Computed values

| Compound | Symmetry | Theory | Remark | Highest-frequency Γ mode without LO–TO splitting [1/cm] |
|---|---|---|---|---|
| Mg₁₄NiMnO₁₆ | Pmmm, No. 47 | r2SCAN+U | without LO-TO splitting | 630 |